Calculated properties

* 4H-SiC in P63mc, Be on C's site, on the quasi-cubic site of C, net spin 1 μB at charge +3 and 0 μB at charge +2: HISS (remark: it has rearranged away from the named sites; a lower electronic state was found; from an extrapolated curve; such barriers missed their lab check, and real ones can be far lower) classical capture barrier from the configuration-coordinate curves (electron capture at charge +3) 0.85 eV
* Ge-I, substitutional Ta dopant (Ta_{Ge}), overall spin moment 1 μB when the defect charge is 0, 2 μB when it is -1: r2SCAN meta-GGA (remark: from an extrapolated curve; such barriers missed their lab check, and real ones can be far lower) classical capture barrier from the configuration-coordinate curves (hole capture at charge -1) 0.11 eV